{"formula": "tetragonal silver mercuric iodide", "case": "(102) surface plane, terminated by I over Ag2HgI2", "xc": "r2SCAN+rVV10", "surface energy γ̄ (mean of top and bottom surfaces) [J m⁻²]": 0.23, "average isotropic surface stress (positive = tensile) [N/m]": 0.1}
{"formula": "Cu2InGaTe2Se2", "sg": "C2", "case": "(20-1) surface, ending in Te over CuGa and, on the other side, ending in CuInSe2 over Te", "xc": "r2SCAN+rVV10", "surface energy γ̄ (mean of top and bottom surfaces) [J m⁻²]": 0.47, "average isotropic surface stress (positive = tensile) [N/m]": 0.3}